Simulation summary

crystal, space group, case, method, remark, result
Cd2Hg3STe4, Cm, -2.4% uniaxial strain along [010], r2SCAN, -, "energy relative to the unstrained cell 2.467 meV/atom; uniaxial stress, positive in tension -0.989 GPa"
In2AlBN4, I-4, +1% uniaxial strain along [110], PBEsol+D3(BJ), -, "energy relative to the unstrained cell 0.867 meV/atom; uniaxial stress, positive in tension 2.510 GPa"
Cd4SnSe5, I4/mmm, +2% axial strain along [110] at fixed cross-section, PET-MAD-S 1.6 (machine-learned potential), -, "energy relative to the unstrained cell 2.822 meV/atom; uniaxial stress, positive in tension 1.868 GPa"
strontium thioaluminate, I422, "(110) biaxial strain, ε = -1.6%", LDA, -, "energy relative to the unstrained cell 4.060 meV/atom; mean in-plane stress, positive in tension -1.818 GPa"
Cd4ZnS4Se, R3m, "(0001) biaxial strain, ε = +1.2%", rev-vdW-DF2, -, "energy relative to the unstrained cell 2.049 meV/atom; mean in-plane stress, positive in tension 1.092 GPa"
Z-phase TaCrN, P4/nmm, "(100) biaxial strain, ε = +0.5%", MACE-MPA-0 (machine-learned potential), -, "energy relative to the unstrained cell 0.740 meV/atom; mean in-plane stress, positive in tension 2.129 GPa"
AgCuAl2O4, P-6m2, +0.5% biaxial strain in the (0001) plane, PBEsol, -, "energy relative to the unstrained cell 0.341 meV/atom; mean in-plane stress, positive in tension 1.766 GPa"
Mg2SSe, P-4m2, "under biaxial strain of +1.5% in the (100) plane, other dimensions fixed", r2SCAN, -, "energy relative to the unstrained cell 4.119 meV/atom; mean in-plane stress, positive in tension 1.807 GPa"
ZrTiPt2Si2, P-4m2, "(100) biaxial strain, ε = -0.8%", r2SCAN, -, "energy relative to the unstrained cell 2.202 meV/atom; mean in-plane stress, positive in tension -2.493 GPa"
Sr2MnO3, Immm, -1% uniaxial strain parallel to [010], rigid-ion Morse (force field), doubtful: it relaxed to a cell whose proportions differ from the given one's by over 8%, "energy relative to the unstrained cell 0.731 meV/atom; uniaxial stress, positive in tension -1.506 GPa"
hexagonal diamond silicon, -, "(10-10) biaxial strain, ε = +1.5%", LDA, -, "energy relative to the unstrained cell 5.870 meV/atom; mean in-plane stress, positive in tension 3.075 GPa"
iron tetranitride, P-1, "(001) biaxial strain, ε = -1%", PET-OMat-S (machine-learned potential), -, "energy relative to the unstrained cell 2.976 meV/atom; mean in-plane stress, positive in tension -6.579 GPa"